Crystal; Symmetry; System; Functional; Remark; Result
LuCo2B2; #70; -; GGA-PBEsol; -; Debye temperature (elastic) 369.5 K
InGaAlP2As; Cm; -; GGA-PBEsol; doubtful; static dielectric constant κ 13.3
Fe4HfSi3; #123; -; MS2; -; heat of formation -0.47 eV/atom
Mg5S3SeTe; #44; -; GGA-PBEsol; -; "GH 15.33 GPa; Hill-averaged Young's modulus 41.74 GPa; ν_VRH 0.361; speed of sound (longitudinal, polycrystalline) 5.024 km/s; transverse sound velocity vt of the polycrystalline aggregate 2.340 km/s"
BaSr3Cl4I4; #107; -; SevenNet-0 (machine-learned potential); doubtful: the cell is unstable against strain in DFT; bulk elastic modulus 27 GPa
Ta2Nb7; #12; +2% biaxial strain in the (100) plane; GGA-PBEsol; -; calculated bandgap energy 0.00 eV
B19 TiPd; #51; -; DFT-LDA; -; "N(E) within ~0.2 eV of EF 1.200 states/eV per atom; average band velocity magnitude at EF 2.839 10⁵ m/s"
CaGa3Al4; #123; -; HSE; -; bulk elastic modulus 62 GPa
PtBiTe; Pmn21; -; r²SCAN; -; N(E) within ~0.2 eV of EF 0.506 states/eV per atom
InAl3N3P; Pm; -1.5% biaxial strain in the (001) plane; r²SCAN; -; "distance from phosphorus to the furthest atom in its first coordination sphere 2.319 angstrom; lattice strain perpendicular to the (001) planes 1.079 %"
Zr2AuAg; #47; on the lattice of Zr2AuZn; AM05; -; "N(E) within ~0.2 eV of EF 0.982 states/eV per atom; average band velocity magnitude at EF 4.548 10⁵ m/s"
Ge2SiC; #156; -; HSE; -; cell volume per atom 16.1 Å^3/atom